DFT results

Within r2SCAN, an In atom (bonded to 6 O; 3.84 Å from the defect) at interstitial H (charge +1; as a hydroxyl; nearest metals Zn at 2.4 Å, Zn at 2.4 Å, In at 2.6 Å, Zn at 2.7 Å and In at 2.9 Å) in amorphous InGaZnO4 (cooled at 3 K/ps) (remark: such values missed their lab check, which had only other elements; a learned potential made the glass) is found to have a ¹¹⁵In quadrupole coupling C_Q (eQV_zz/h) of 248 MHz and an electric-field-gradient (EFG) asymmetry η of 0.24.